{"compound": "InSn2Te4", "space_group": "#122", "method": "HSE06", "mean density of states in a window of roughly ±0.4 eV centred on EF [states/eV per atom]": 0.252}
{"compound": "Ce2O2S", "space_group": "P-3m1", "system": "(11-20) surface, 3.9 Å film", "method": "HSE06", "maximum site-projected spin moment [Bohr magnetons]": 0.897}
{"compound": "ordered WS1.75Te0.25", "space_group": "#6", "system": "S-site I (site 6 of 7), 1 out of 28", "method": "HSE06+D3(BJ)", "ΔE_sub [eV]": 2.66}
{"compound": "La2Pd2Pt2AgGa3", "space_group": "I212121", "method": "HSE06", "mean density of states in a window of roughly ±0.4 eV centred on EF [states/eV per atom]": 0.462}
{"compound": "Sc4HfN4", "space_group": "R-3m", "system": "neutral N vacancy (next to 3 Hf and 3 Sc), 36-atom cell", "method": "PBEsol", "mean density of states in a window of roughly ±0.4 eV centred on EF [states/eV per atom]": 0.345}
{"compound": "MoPt2Ge3", "space_group": "Pmc21", "method": "r2SCAN", "volume [Å^3/atom]": 15.9}
{"compound": "GdB4 (gadolinium tetraboride)", "space_group": "#127", "system": "B-site N (site 3 of 3), 1 out of 32", "method": "PBEsol", "mean density of states in a window of roughly ±0.4 eV centred on EF [states/eV per atom]": 0.199, "spin polarization near the Fermi level [%]": -32.34, "net magnetic moment of the simulation cell (spin only) [Bohr magnetons]": 55.02, "maximum site-projected spin moment [Bohr magnetons]": 6.872}
{"compound": "MgZn2Se2Te", "space_group": "#156", "system": "neutral Te vacancy defect (next to 4 Zn), 48-atom supercell, elemental reference states", "method": "r2SCAN+SOC", "remark": "doubtful: it includes the strain energy of another functional's geometry", "E_f [eV]": 3.20}
{"compound": "TaPd3", "space_group": "#59", "system": "(100) slab, slab thickness = 11.3 Å", "method": "rMS-RPBEl", "remark": "doubtful: it includes the strain energy of another functional's geometry", "surface energy per unit area [J/m²]": 1.82}
{"compound": "SnGeO3", "space_group": "#148", "system": "atomically thin sheet, 1 ML", "method": "HSE06", "E_vac − E_CBM [eV]": 1.47}
{"compound": "FeGeO3 clinopyroxene", "space_group": "C2/c", "system": "(001) surface, 10.0 Å film", "method": "r2SCAN", "E_vac − E_CBM [eV]": 4.48}
{"compound": "VFe8", "space_group": "I4/mmm", "method": "r2SCAN", "remark": "doubtful", "mass per unit volume [g/cc]": 7.800, "⟨dNN⟩ [angstrom]": 2.468, "unit cell dimension a [angstrom]": 8.525, "lattice constant c [angstrom]": 2.916, "mean interatomic distance between iron and its 8 nearest neighbouring atoms [angstrom]": 2.481}